First-principles data

We ran PBEsol on HSE06 geometries on an interstitial tantalum atom in β-Si3N4 in P6_3/m, no. 176 (charge 0, spin 1/2, about S6 symmetry, nucleus: Ta with 6 N at 2.44 Å and 6 Si at 2.76 Å, part of the defect and with the most spin) and found that its net spin on the atom (in its Voronoi cell) is 0.732 electrons. When an interstitial titanium atom in Si (charge +2, spin 1, about C3v symmetry, nucleus: Si with 4 Si at 2.34 to 2.36 Å, 4.82 Å from the atom with the most spin, mean of 3 alike) is calculated with DFT-HSE06, the net spin on the atom (in its Voronoi cell) is 0.010 electrons, the net s spin on the atom (in its PAW sphere) is 0.003 electrons, the net p spin on the atom (in its PAW sphere) is 0.003 electrons and the net d spin on the atom (in its PAW sphere) is 0.001 electrons. When interstitial Ni in 4H-SiC in P63mc (4H polytype, charge +1, spin 1/2, about Cs symmetry, nucleus: Si with 4 C at 1.85 to 2.06 Å and 1 Ni at 2.22 Å, 2.22 Å from the atom with the most spin, mean of 2 alike) is calculated with DFT-HSE06, the net spin on the atom (in its Voronoi cell) is 0.000 electrons, the net s spin on the atom (in its PAW sphere) is -0.002 electrons, the net p spin on the atom (in its PAW sphere) is -0.003 electrons and the net d spin on the atom (in its PAW sphere) is 0.004 electrons. When a missing hafnium atom in m-HfO2 (charge +1, spin 1/2, about C1 symmetry, nucleus: Hf with 7 O at 2.02 to 2.24 Å, 4.22 Å from the atom with the most spin) is calculated with r2SCAN on HSE06 geometries (remark: a lower, rearranged state exists; the state is in doubt), the net spin on the atom (in its Voronoi cell) is 0.008 electrons. We ran r2SCAN on HSE06 geometries on a complex of boron incorporated on the silicon sublattice and fluorine incorporated on the oxygen sublattice in α-quartz SiO2 (charge -1, spin 1/2, about C1 symmetry, nucleus: Si with 3 O at 1.65 Å, with the most spin) (remark: this charge is never the stable one) and found that its net spin on the atom (in its Voronoi cell) is 0.629 electrons. We ran r2SCAN on HSE06 geometries on arsenic incorporated on the zirconium sublattice in monoclinic ZrO2 (charge -2, spin 1/2, about C1 symmetry, nucleus: O with 3 Zr at 2.06 to 2.17 Å, 3.34 Å from the atom with the most spin) (remark: this charge is never the stable one) and found that its net spin on the atom (in its Voronoi cell) is 0.034 electrons. When aluminum incorporated on the hafnium sublattice in ordered Hf0.5Zr0.5O2 in Pc, no. 7 (polar orthorhombic phase, Hf and Zr in alternate (001) planes, charge +1, spin 1, about C1 symmetry, nucleus: Hf with 7 O at 2.02 to 2.23 Å, 3.73 Å from the atom with the most spin) is calculated with DD-PBE0 on HSE06 geometries (remark: a lower, rearranged state exists), the net spin on the atom (in its Voronoi cell) is -0.017 electrons. We ran PBEsol on HSE06 geometries on a complex of aluminum incorporated on the silicon sublattice and a missing nitrogen atom in Si2N2O in Cmc2_1, no. 36 (charge +1, spin 1/2, about C1 symmetry, nucleus: Si with 1 O at 1.62 Å and 3 N at 1.71 to 1.75 Å, 2.89 Å from the atom with the most spin) (remark: this charge is never the stable one; not fully relaxed) and found that its net spin on the atom (in its Voronoi cell) is 0.006 electrons. When a complex of silicon incorporated on the aluminum sublattice and a missing aluminum atom in sapphire (Al2O3) (charge -1, spin 1/2, about C1 symmetry, nucleus: Si with 6 O at 1.75 to 1.88 Å, part of the defect, 5.48 Å from the atom with the most spin) is calculated with DFT-HSE06, the net spin on the atom (in its Voronoi cell) is 0.000 electrons.